DFT results

formula; space group; theory; calculated widest gap in the density of states around EF [eV]; calculated HOMO-LUMO energy gap ΔEHL [eV]
Sn2Ge4SeTe5; Pm; hybrid DFT (HSE06); 0.342; 0.342